Crystal  System  Method  Remark  Result
a-In–Ga–Zn–O with cation ratio In:Ga:Zn = 1:4:1  Ga atom (bonded to 5 O; 2.77 Å from the defect) at interstitial H (charge +1; as a hydroxyl; nearest metals Ga at 2.4 Å, Ga at 2.4 Å, Ga at 2.8 Å, Zn at 3.0 Å and Ga at 3.1 Å)  HSE06 on r2SCAN geometries  such values missed their lab check; a learned potential made the glass  C_Q(⁷¹Ga) 18.4 MHz
amorphous ternary oxide containing gallium and zinc in a mole ratio of 2 to 1  Ga atom (bonded to 4 O; 3.76 Å from the defect) at an O vacancy holding two H (charge 0; as two H on metals; the missing O was bonded to 2 Ga and 2 Zn; nearest metals Ga at 2.2 Å, Ga at 2.4 Å, Zn at 2.5 Å, Zn at 2.6 Å and Ga at 3.6 Å)  LAK on r2SCAN geometries  such values missed their lab check; a learned potential made the glass  C_Q(⁷¹Ga) 12.4 MHz
amorphous ternary oxide containing gallium and zinc in a mole ratio of 5 to 1  Ga atom (bonded to 4 O; to 5 O without the defect; 3.14 Å from the defect) at interstitial H (charge +1; as a hydroxyl; nearest metals Ga at 2.4 Å, Ga at 2.5 Å, Ga at 2.7 Å, Ga at 3.1 Å and Ga at 3.4 Å)  LAK on r2SCAN geometries  such values missed their lab check; a learned potential made the glass; includes a lasting rearrangement of the glass  C_Q(⁷¹Ga) 33.4 MHz
amorphous ternary oxide containing indium and gallium in a mole ratio of 1 to 5  Ga atom (bonded to 4 O; 2.39 Å from the defect) at an O vacancy with one H 4.1 Å away (charge +1; as H on metal; the missing O was bonded to 3 Ga; the metals nearest to the vacant site are Ga at 2.2 Å, Ga at 2.6 Å, Ga at 2.9 Å, Ga at 3.1 Å and Ga at 3.1 Å)  r2SCAN  such values missed their lab check; a learned potential made the glass; the sign means little, as η is near 1  C_Q(⁷¹Ga) -15.8 MHz; η (EFG) 0.95
glassy Ga2O3  Ga atom (bonded to 4 O; 2.50 Å from the defect) at an O vacancy (charge +2; the missing O was bonded to 3 Ga; nearest metals Ga at 1.8 Å, Ga at 2.5 Å, Ga at 2.5 Å, Ga at 2.5 Å and Ga at 3.1 Å)  LAK on r2SCAN geometries  such values missed their lab check; a learned potential made the glass; includes a lasting rearrangement of the glass  C_Q(⁷¹Ga) -13.4 MHz
amorphous ternary oxide containing indium and gallium in a mole ratio of 1 to 2  Ga atom (bonded to 4 O at 1.80 to 1.89 Å), defect-free, melt-quenched sample 4  r2SCAN with semicore states  such values missed their lab check; a learned potential made the glass; the sign means little, as η is near 1  C_Q(⁷¹Ga) 20.9 MHz
amorphous ternary oxide containing gallium and zinc in a mole ratio of 1 to 1  Ga atom (bonded to 4 O; 2.37 Å from the defect) at interstitial H (charge -1; as H on metal; nearest metals Zn at 1.6 Å, Ga at 2.1 Å, Ga at 2.4 Å, Zn at 3.0 Å and Zn at 3.1 Å)  LAK on r2SCAN geometries  such values missed their lab check; a learned potential made the glass; usually not the lowest form at this charge  C_Q(⁷¹Ga) -17.9 MHz